crystal & space group & method & result \\
\hline
Cs$_5$V$_3$F$_{11}$ & C2/m & r2SCAN+U & density ρ 4.50 g/cm^3 \\
AgSnF6 & I4/mmm & r2SCAN & density ρ 3.88 g/cm^3; crystal binding energy relative to isolated atoms 3.57 eV/atom \\
La$_2$Ni$_2$Zn$_{15}$ & R$\bar{3}$m & r2SCAN & density ρ 7.60 g/cm^3; ΔE vs. competing phases 46 meV/atom; crystal binding energy relative to isolated atoms 2.34 eV/atom; DOS at the Fermi level 0.42 per eV per atom \\
NaScHfO$_4$ & Cmc2$_1$ & r2SCAN & density ρ 6.09 g/cm^3; ΔE vs. competing phases 77 meV/atom; crystal binding energy relative to isolated atoms 6.60 eV/atom \\